Calculated properties

Within hybrid DFT (HSE06), Al,Ga-codoped m-Hf0.5Zr0.5O2 (P21/c), 6.25% Al and 6.25% Ga per cation site, compensating V_O on 3.12% of O sites (zero pressure, one Hf14Zr14Al2Ga2O62 SQS) (remark: not checked against measurements) is found to have a computed bandgap energy (counting any defect levels) of 5.4 eV.

Within PBE0-D3(BJ)//ωB97X-D3(BJ), NH2⁻ formation from HfCl(NH2)2 by gas-phase DEA with loss of neutral HfCl(NH2) (remark: not checked against measurements; the spin-orbit correction may lower a closed shell slightly too much) is found to have a thermochemical reaction threshold ΔE(0 K) of 3.94 eV.

the gas-phase reaction Ta(NEt)(NH2)3 → Ta(NEt)(NH2)2 + NH2 was studied in ωB97M(2)//PBE0-D3(BJ) (remark: not checked against measurements), where its bond strength as the dissociation enthalpy at T = 298 K equals 430.0 kJ mol⁻¹.

Within PBEsol on r2SCAN+rVV10 geometries, rutile-type TiO2 with 1 Ge substituted for Ti per 8 formula units (fully strained epitaxial (110) film on RuO2, monoclinic Cm phase, ideal rutile axes, a ≤ b) (remark: not checked against measurements; for one orientation of the dopants) is found to have an average Born effective charge of O along the a axis of -3.01 e, an average Z*_bb(O) of -3.01 e and a site-averaged BEC of O along c of -3.43 e.